Calculated properties

Y2PS (P4/mmm)
functional: DFT-PBE
G_VRH: 61.16 GPa
E_VRH: 149.8 GPa